{"compound": "Y2InN", "space_group": "Cmcm", "system": "(001) surface, 12.0 Å film", "method": "DFT (LDA)", "density of states N(E) averaged over approximately EF ± 0.2 eV [states/eV per atom]": 0.618}